Formula	Space group	System	Functional	Remark	Ionization energy [eV]	experimental value
Ge5SSe2Te2	Cm	(010) slab, 6.0 Å thick	PBEsol	doubtful: the cell's symmetry or starting geometry may have kept it from a lower structure	4.84	-
roquesite (CuInS2)	-	(110) slab, 9.9 Å thick	r2SCAN	-	5.22	CuInS2 (I-42d): ionisation energy 5.05 eV
ferroelectric LiNbO3	R3c	(11-20) slab, 5.1 Å thick	r2SCAN	-	6.91	-
AlCl3	C2/m	sheet, 4 layers	LDA	-	7.92	-
β-Ga2O3	C2/m	(100) slab, 11.9 Å thick	PW91	-	7.10	-
ordered CdS0.5Se0.5	P3m1	(11-20) slab, 4.2 Å thick	LDA	-	6.13	-
TiSnS4	Imma	(110) surface, 12.5 Å film	PBEsol	-	6.01	-
LiAsSe2	Cc	(010) surface, 10.8 Å film	PBE0@PBE	-	5.91	-
In2GaSbAs2	P3m1	(11-20) slab, 8.8 Å thick	PBE	-	4.79	-
ordered GaTe0.5Se0.5	P-3m1	2D sheet, layer count 3	r2SCAN+D4	doubtful	5.10	-
ScSb3Se2Te4	-	neutral Sb vacancy (site 3 of 3) in a sheet, 20-atom cell	HSE06	doubtful	5.43	-
TlGaPAs	P3m1	(11-20) surface, 8.2 Å film	LDA	-	5.20	-
zinc-blende Sn0.5Ge0.5	-	(110) slab, slab thickness 10.8 Å, H-passivated	PBE+D3	-	4.43	-
CuPt-ordered InP0.5As0.5	-	(11-20) slab, 6.3 Å thick	PBE	-	5.12	-
orthorhombic InS	Pnnm	(001) slab, 5.9 Å thick	HSE06@PBE	-	5.97	-
tetragonal AgInSe2	-	(110) slab, 10.9 Å thick	HSEsol	-	6.30	-
ilmenite-type ZnTiO3	R-3	(0001) surface, 18.4 Å film	LDA	-	6.64	-
LaLuO3	P3m1	(11-20) slab, 7.5 Å thick	PBEsol	-	4.20	-
SnSiO4	P-421m	(100) surface, 9.1 Å film	r2SCAN	-	7.78	-
BaTlSiH	P3m1	(11-20) slab, 11.3 Å thick	HSE06@PBE	-	3.96	-
m-GaTe	-	2D sheet, layer count 2	PBE0@PBE	-	5.54	GaTe (C2/m): ionisation energy 4.95 eV
ordered GaSe0.5S0.5	P-3m1	2D sheet, 1 ML	PBEsol+D3(BJ)	doubtful	5.74	-
NaScZn4N4	P2/m	(100) slab, 11.5 Å thick	PBE	-	3.25	-
ordered CdSe0.5Te0.5	P3m1	(11-20) slab, 6.8 Å thick	r2SCAN	-	5.87	-